Computed values

Compound	Symmetry	System	Functional	Remark	Result
TaN	P-62m	P trapped at a vacancy of Ta, the lowest of the inequivalent Ta sites, P next to 3 N, including the vacancy's formation, P taken from PH3 with release of H2, removed Ta referred to the pure element	r²SCAN	not checked against measurements	solution energy without ZPE correction 4.37 eV; zero-point-corrected energy of solution ΔE_sol 4.20 eV
hydrolytic Si–N scission mediated by aqueous NH3 in a Si(NH2)2(OH)-N(SiH3)2 cluster representing silicon nitride	-	explicit solvation by 3 further H2O, 1 mol dm⁻³ etchant, by an associative mechanism	ωB97M-V/C-PCM//B3LYP-D4	this method missed its lab check; probably overstates the barrier, as another protonated group would leave first; ωB97M-V's Si-N barriers are far below those from measured etch rates	Gibbs free energy barrier at 25 °C (largest rise from the reactants or any preceding minimum, including off-path minima) 78.1 kJ mol⁻¹; decadic logarithm of the Eyring–Polanyi rate per bond in s⁻¹ at 25 °C with etchant at 1 mol dm⁻³ -0.9
clean wurtzite ZnO(10-10) slab	-	ordered monolayer of the alcohol C8H18O (R-OH → RO* + H*, R = octyl, H* on a surface anion), packing density 4.47 molecules/nm², 3 per supercell	BEEF-vdW on rev-vdW-DF2 geometries	not checked against measurements; protons moved, so the layer isn't quite the equation's product	ΔE_rxn per molecule (vs uncoated surface + gas, negative if favourable) -1.55 eV
zincblende GaP	F-43m, No. 216	vacancy–magnesium defect pair (V_Ga–Mg_Ga), most favourable atomic arrangement for each defect charge	DD-r2SCAN	the pair may not be bound; not checked against measurements	algebraically smallest eigenvalue of Pij, the elastic dipole tensor, in the -4 charge state with EF at the valence-band edge (positive if the crystal expands) -2.3 eV; intermediate principal value of the force dipole tensor (elastic dipole, positive for dilation of the crystal) in the -4 charge state, EF at the valence band top -1.3 eV; largest principal value of the elastic dipole tensor in charge state -4 with the Fermi level at the VBM (positive for lattice expansion) -0.6 eV
Ge4SeS3	P-1	Sn on S's site, an ordered alloy, on the 2i site with 3 Ge neighbours at a mean 2.43 Å	r2SCAN+rVV10 with HSE06 band edges	a charge may not be stable	E_ZPL (hole capture, initial charge -1) 0.82 eV; Franck–Condon shift for hole capture at charge -1 0.26 eV; mean phonon energy ħω for hole capture at q = -1 18 meV; lower-bound estimate of the Huang–Rhys parameter S for hole trapping in charge state -1 14.3; classical hole capture barrier from the configuration coordinate diagram (initial charge -1) 0.31 eV; emission FWHM at 300 K for hole capture in charge state -1 0.28 eV
clean (111) surface of rhodium	-	band of the antisymmetric Ti-Cl stretch of Cl bonded to Rh and Ti (one mode per cell) at the reacting site before the step TiCl3* → TiCl2* + Cl* (earlier: TiCl4 dissociates at its bond to Cl), cell area 1.0 nm²	r2SCAN+rVV10	-	average length of the bonds undergoing the stretching vibration 2.313 angstrom; bond-projected interatomic force constant in Cartesian coordinates 7.8 eV/Å²
amorphous In-Ga-O with In:Ga = 1:2	-	O atom (bonded to 3 Ga; 2.63 Å from the defect) at interstitial H (charge -1; as a hydroxyl; nearest metals Ga at 2.4 Å, Ga at 2.4 Å, Ga at 2.5 Å, In at 2.6 Å and Ga at 3.1 Å)	r²SCAN	such values missed their lab check; a learned potential made the glass; metals trap two of the electrons, and in HSE06 such forms are almost never as stable as charge +1; includes a lasting rearrangement of the glass	C_Q(¹⁷O) 5.52 MHz; electric field gradient asymmetry parameter 0.56
reconstructed m-HfO2(001) (initially bare) with 2.8 O→S substitutions per nm²	-	recoil ejection of Hf from the surface, Hf given 16.98 eV along the outward surface normal, 4 Hf-O and 2 Hf-S bonds to the rest of the surface, Δz = 1.16 Å below the highest atom, 1.06 nm² cell, 0 K, single run	r2SCAN molecular dynamics	-	ΔPE at 117.97 fs 11.72 eV; ΔPE at 154.83 fs 12.32 eV; ΔPE at 209.59 fs 12.22 eV; ΔPE at 270.78 fs 12.83 eV; ΔPE at 321.13 fs 12.71 eV